Calculations on a Si dangling bond (backed by two Si and one O) near the interface of HfO2/nitrided SiO2 on Si(001) (0.4 Å into the Si from interface 1, the upper (001) face of Si against SiO2, total charge 0, reaction: Si• + H2 → Si-H + H) with hybrid DFT (HSE06) (remark: one path at one site in one model; this method missed its lab check) yield a reaction energy from separated reactants to separated products of 0.90 eV.
With HSE06 on r2SCAN geometries, we obtain for an O atom (neighbours Ga at 1.77 Å (which has 4 O), Ga at 1.78 Å (4 O); 1.89 Å from the defect) at an O vacancy (charge +2; the missing O was bonded to 3 Ga; nearest metals Ga at 2.4 Å, Ga at 2.7 Å, Ga at 2.8 Å, Ga at 3.0 Å and Ga at 3.0 Å) in amorphous Ga2O3 (remark: such values missed their lab check; a learned potential made the glass) a quadrupole coupling C_Q of ¹⁷O of -5.98 MHz and a field-gradient asymmetry η of 0.47.
With harmonic transition-state theory on r2SCAN+rVV10//rev-vdW-DF2, we obtain for the reaction AlF2* → AlF* + F* on Rh(100) (remark: the same calculation in rev-vdW-DF2 missed its lab check on barriers) a log10 of the forward rate constant in s⁻¹ (200 °C) of 3.5, a log10 of the forward rate constant in s⁻¹ (300 °C) of 5.1, a log10 of the forward rate constant in s⁻¹ (400 °C) of 6.2 and a log10 of the backward rate constant in s⁻¹ (300 °C, per site at unit coverages) of 9.1.
Calculations on a lone Cr ad-atom on W(100) with r2SCAN+rVV10 (remark: this method missed its lab check on barriers; functionals disagree on its spin; the slab's magnetism may be an artefact) yield a hopping diffusion barrier in the easiest direction of 0.707 eV, a hopping diffusion barrier in the second easiest direction of 0.885 eV and a barrier for exchange with a surface atom of 1.698 eV.
With RPBE//rev-vdW-DF2, we obtain for the reaction Pt(acac)2* → Pt(CH3C(O)CHC(CH2)O)(acac)* + H* on Pt(111) (acac: acetylacetonate) (remark: this method puts whole depositions too far uphill) a reaction energy (each species adsorbed separately) of 0.06 eV.
With DFT (r2SCAN), we obtain for Mo in place of an interfacial Al atom in the Al3Sc(111)/Ru(0001) coincidence cell (substituting on the most open Al site, one solute atom per 0.87 nm², matched at 3:13 surface cells, rotated by 16.1°, Ru strained by 2.7% and 2.7%) (remark: not checked against measurements; an idealized interface, with no sites tried inside the Ru) a segregation energy from a substitutional site in bulk Al3Sc (negative if bound) of 0.12 eV.
Calculations on the reaction Sn-O + NH3 → Sn-NH2 + H-O of one molecule with one Sn-O bond in SnO2 in the amorphous state (at one 2.07 Å bond picked as typical, with the attacked Sn bonded to 5 O, and the leaving O to 3 Sn at angles of 113° and 128° to the bond) with transition-state theory on r2SCAN+rVV10 (remark: not checked against measurements; a learned potential made the glass; other bonds change too; the search is unsure in glasses with a metal; the attacked bond doesn't fully break; includes a lasting rearrangement of the glass; no tunnelling or back reaction) yield a log10 of the rate per bond in s⁻¹ (in equilibrium with the gas at 1 bar, 400 °C) of -18.3 and a log10 of the rate per bond in s⁻¹ (in equilibrium with the gas at 1 bar, 900 °C) of -8.5.
Calculations on magnesium- and germanium-codoped wurtzite GaN, with 8.33% and 8.33% of cation sites occupied, respectively (stress-free, one quasi-random Ga40Mg4Ge4N48 cell, lowest unconstrained path found for polarization reversal in 48 formula units) with r2SCAN+rVV10 yield a volume per cation site (at the transition state) of 23.32 Å³, a c/a ratio (at the transition state) of 1.643 and a theoretical band gap (at the transition state) of 1.93 eV.
Calculations on SiH2I* on Si-terminated NbSi2(10-12) precovered with 13.7 Si*/nm² (1.53 nm² cell) with rev-vdW-DF2 (remark: this method missed its lab check on clean surfaces; a bond is so stretched that an adsorbate may be little more than its pieces; the layer has a lower arrangement that the search missed; the clean surface was searched harder than the layer) yield a change in adsorption energy from the clean surface (positive if weaker) of 0.45 eV.
With transition-state theory on PBEsol with r2SCAN+rVV10's prefactor, we obtain for a lone Ti ad-atom on Al(110) (remark: the same calculation in r2SCAN+rVV10 missed its lab check on barriers; the adatom is metastable, as it's lower once it enters or rearranges the surface) a rate per path of hopping in the second easiest direction (25 °C) of 2.5e-18 s⁻¹, a rate per path of hopping in the second easiest direction (100 °C) of 3.3e-12 s⁻¹, a rate per path of hopping in the second easiest direction (250 °C) of 3.1e-05 s⁻¹ and a rate per path of hopping in the second easiest direction (400 °C) of 0.23 s⁻¹.
Calculations on a C atom (in a molecule with no bond to the surface; bonded to 3 H and C) of intact adsorbed Pt(MeCp)Me3 on hydroxylated α-Al2O3(0001) (15.3 bridging OH/nm²) (coverage 0.73 per nm²) with PBEsol ΔSCF on r2SCAN+rVV10 geometries (remark: its lab check passed, but had no case like this) yield a core-level C 1s binding energy (from the vacuum level of the adsorbate-free surface, calibrated to one measured line) of 289.76 eV.
Calculations on the reaction O-AlMe(OiPr)* + N2H4 → O-Al(OiPr)(NHNH2)* + CH4 (co-reactant's ligand exchange; following O-H* + AlMe2(OiPr) → O-AlMe(OiPr)* + CH4; the grafted Al is bonded to one O and one OH of the surface) on low-cristobalite SiO2(101) carrying 4.9 single (Q³) SiOH groups per 100 Å² (1.63 nm² cell) with r2SCAN+rVV10 (remark: this method missed its lab check on barriers) yield an activation barrier (from the adsorbed state) of 1.48 eV, a transition-state energy (relative to the separated reactants) of 0.47 eV and a reverse barrier (from the adsorbed products) of 1.34 eV.